DFT results

compound & symmetry & case & method & remark & low-field ordinary Hall constant at 295 K for a field applied along the a direction (positive if hole-like) [×10⁻¹⁰ m³/C] & low-field ordinary Hall coeff. (295 K, B ∥ c, n-type negative) [×10⁻¹⁰ m³/C] & low-field ordinary Hall constant at 295 K, averaged over field directions (positive if hole-like) [×10⁻¹⁰ m³/C] \\
\hline
CaAu2Si2 & I4/mmm & r2SCAN-relaxed structure & r2SCAN with spin–orbit coupling + Boltzmann transport with a constant mean free path & the same calculation in r2SCAN missed its lab check & -0.336 & -0.626 & -0.432 \\